{"formula": "orthorhombic Ti₂GeSi₃ (010)", "sg": "Pmmn", "case": "terminated by Ti₂GeSi₃ over Ti₂GeSi₃", "xc": "r²SCAN", "surface energy σ [J/m^2]": 1.54}
{"formula": "monoclinic Tl₂PbGeS₄ (100)", "sg": "P2₁/c", "case": "terminated by Tl over S", "xc": "r2SCAN+rVV10", "shift of the outer Tl atoms toward the vacuum, relative to the slab midplane [angstrom]": -0.08}